First-principles data

Compound  Symmetry  Functional  Average volume per atom [A^3/atom]
Mg₃MnAl₉Si₅  P6̄2m  DFT (PBE)  16.8